hexagonal perovskite Ba3MgSb2O9 by r²SCAN -> me* in the ab plane 0.45 m0, electron effective mass along the c axis 0.39 m0
MgCl2·10H2O (space group C2/m, monoclinic) by r2SCAN+rVV10 -> b-axis electron effective mass 0.44 m0, conduction-band effective mass at 8° from the c axis 0.47 m0, me* at 8° from the (100) plane normal 0.49 m0